At the HISS level, a B4CO4(1 1 0) slab in I-4 (4.0-Å-thick slab) shows a calculated energy band gap of 5.98 eV.